PBEsol, at 300 K with vibrations predicts that intermetallic Mg2Pd2In in P4/mbm, No. 127 has a volume at 300 K with vibrations by PBEsol of 17.98 Å³ per atom.

r²SCAN+rVV10 gives Ba3SiS in Pm-3m, No. 221 a magnetic moment of 0.00 μB/atom.

GGA-PBEsol gives intermetallic Li2PdPt in P6_3/mmc, No. 194 a phonon-limited resistivity at 300 K along the best direction of 3.18 μΩ cm, a ratio of the highest to the lowest resistivity by direction of 3.66 and a resistivity at 300 K of a square wire 8 nm wide of 7.8 μΩ cm.

RPBE predicts that the magnesium aluminum nitride Mg3AlN3 in R3m, No. 160 (compare: mixture) has a band gap in RPBE of 1.73 eV.